We ran DFT (LDA) on the Va_O⁰ defect (1-fold site) in alpha-VSO5 (P4/n) (28-atom cell) and found that its theoretical maximum gap around the Fermi energy is 1.958 eV and its theoretical gap between the highest occupied and lowest unoccupied levels is 0.195 eV.

When layered hexagonal AlN(0001) surface (10.4 Å film) is calculated with PET-OMat-S (machine-learned potential), the surface formation energy is 0.75 J/m^2.